| Compound | System | Method | Bader partial charge on the magnesium atom [e] | sum of the Bader charges of the ligands [e] | Displacement of the Mg atom away from the surface [Å] | Bond length from the Mg atom to its nearest bonded surface atom [Å] | Number of bonds anchoring the magnesium atom to the surface that remain |
|---|---|---|---|---|---|---|---|
| MgCl2(10-14) surface | top Mg atom (originally bonded to 5 Cl) carrying 2 Me2amd (the surface has 2 Cl fewer; Me2amd = N,N'-dimethylacetamidinate), 1.56 nm² surface cell | r2SCAN+rVV10 | 1.74 | -1.69 | 0.53 | 2.53 | 3 |